Crystal & Symmetry & Theory & Remark & Result \\
\hline
Ti$_3$Ru$_4$Ta & Pmmm, no. 47 & LAK & doubtful: it includes the strain energy of another functional's geometry & formation energy from the elements -0.77 eV/atom \\
Pb$_3$HgTe$_4$ & Cmmm, no. 65 & PET-MAD-S 1.6 (machine-learned potential) & - & formation energy from the elements -0.39 eV/atom \\
Hg4SeTe3 & I-42m & Stillinger-Weber (force field) & without LO-TO splitting & maximum zone-center phonon frequency (no LO-TO splitting) 200 1/cm \\
FeNiF6 & R-3 & r2SCAN meta-GGA & - & net spin moment 0.25 μB per atom \\